Compound, Symmetry, Functional, CB to CB+1 separation ΔE at the CBM k-point [eV], Smallest separation ΔE_min to the next band for near-edge hole states [eV], Minimum eigenvalue of the hole effective-mass tensor [m0], Effective hole mass mh* along the direction of largest mass [m0], Splitting between the spin-up and spin-down valence band maxima [eV], Vertical energy spacing from the valence band edge to the next band below [eV]
CsGdHgTe₃, "Cmcm, #63", r2SCAN+rVV10, 0.34, 0.11, 0.19, 2.26, 0.00, 0.17
chalcopyrite AgGaTe₂, -, r2SCAN+rVV10, 1.38, 0.11, 0.26, 0.52, 0.00, 0.18
BiRbS₄Si, "P2₁/c, #14", r2SCAN meta-GGA, 0.11, 0.00, 1.27, 7.47, 0.00, 0.10
BeN₄Si₂Zn, "I-4, #82", r2SCAN meta-GGA, 0.96, 0.13, 1.50, 26.25, 0.00, 0.21
K₃SbSe₄, "R3c, #161", r2SCAN meta-GGA, 0.20, 0.00, 1.36, 2.04, 0.00, 0.00
ZnBeO2, I-42d, r2SCAN+rVV10, 2.94, 0.14, 1.50, 2.24, 0.00, 0.21
La₄O₄Se₃, "Amm2, #38", r2SCAN meta-GGA, 1.47, 0.10, 0.13, 24.21, 0.00, 0.96
cubic perovskite BaO₃Th, -, r2SCAN meta-GGA, 0.00, 0.00, 0.73, 0.73, 0.00, 0.00